First-principles data

When YPtAl (P2_1/m) is calculated with r²SCAN, the plasma frequency is 2.94 eV, the rms Fermi velocity is 3.48 ×10⁵ m/s, the resistivity times mean free path is 21.0 ×10⁻¹⁶ Ω m², the lowest plasma frequency is 1.94 eV, the highest plasma frequency is 4.14 eV and the resistivity times mean free path along best axis is 10.7 ×10⁻¹⁶ Ω m².

When Cu8Au4Ge (Pmm2) is calculated with r²SCAN, the plasma frequency is 5.64 eV, the rms Fermi velocity is 7.58 ×10⁵ m/s, the resistivity times mean free path is 12.6 ×10⁻¹⁶ Ω m², the lowest plasma frequency is 5.32 eV, the highest plasma frequency is 5.83 eV and the resistivity times mean free path along best axis is 11.8 ×10⁻¹⁶ Ω m².